[r2SCAN+rVV10] Ag3 Se8 Ti1 Y3 in R-3m: quadrupole coupling size (Ti) = 2.77 MHz, highest NQR line (Ti) = 0.594 MHz
[r2SCAN+rVV10] Cl2 I2 O1 Rb6 in C2/m: quadrupole coupling size (I) = 73.4 MHz, highest NQR line (I) = 21.7 MHz, field gradient Vzz (Cl) = 0.64 ×10²¹ V/m², field gradient's asymmetry (Cl) = 0.89, quadrupole coupling size (Cl) = 1.27 MHz, highest NQR line (Cl) = 0.716 MHz